First-principles data

DFT-PBEsol predicts that the band of the rock of CH3 bonded to Si (the highest in wavenumber of 3 such; 3 modes per cell) at the reacting site after the step O-H* + SiMe3(OEt) → O-SiMe3* + EtOH on amorphous SiO₂ slab bearing 4.1 OH per square nanometer of surface (1.5 nm² per periodic cell) (remark: not checked against measurements; one small patch, and a learned potential made the glass; the product may have lower forms) has an absolute IR intensity A per cell (E-field perpendicular to the surface) of 83 km/mol.
DFT-PBEsol predicts that the band of the antisymmetric Hf-N stretch of N bonded to two C and Hf (mixed with the rock of CH3 bonded to C; skeletal bend at N bonded to two C and Hf; one mode per cell) at the reacting site after the step Si-H* + Hf(NEtMe)4 → Si-Hf(NEtMe)3* + HNEtMe on Si(111), with one H on each top Si atom (1.2 nm² cell) (remark: not checked against measurements; the product may have lower forms; rough, from few k-points) has an integrated IR absorption intensity per cell, summed over both in-plane polarisations of 21 km/mol.